Computed values

r²SCAN+rVV10 gives KPtBi in P-6m2 a formation energy of -0.22 eV/atom.

r²SCAN+rVV10 predicts that the (100) surface of Te4S in C2 has a surface energy per unit area of 0.24 J/m2.